DFT results

B1 N2 Sc1 in P-6m2, with the lattice vectors of AlBN2 by rev-vdW-DF2 (remark: doubtful) -> density of states within about 0.2 eV of the Fermi energy 0.112 states/eV per atom
La1 Nb1 O6 Sr1 Zn1 in F-43m by PBEsol -> E_f -2.89 eV per atom
SnGe in F-43m by MACE-MPA-0 (machine-learned potential) -> bulk modulus 52 GPa
Al1 Ga1 In2 O6 in Cm, ε_biax = +1.5% in the (001) plane by MACE-MPA-0 (machine-learned potential) -> energy difference ΔE with respect to the unstrained lattice 3.092 meV atom⁻¹, mean in-plane normal stress in the tension-positive convention 2.562 GPa
Al10 Ti1 W1 in P312 by MACE-MPA-0 (machine-learned potential) -> atomic volume 15.4 A^3/atom
WSnO4 in P4/mmm, -1.2% biaxial strain in the (110) plane by PBE -> strain along the (110) plane normal 0.448 %
Li1 Na1 Nb1 S6 Sb1 in R3 by HSE06@PBE -> calculated band gap 1.38 eV
anatase TiO2, ε_biax = -3% in the (001) plane by GW (G₀W₀@PBEsol) -> calculated band gap 4.11 eV [expt.: unstrained TiO2 (anatase, I41/amd): band gap = 3.2 eV]